{"formula": "Os4Ta3Li", "sg": "P4/mmm, #123", "xc": "DFT (r2SCAN)", "shear modulus [GPa]": 143, "Young's modulus [GPa]": 365}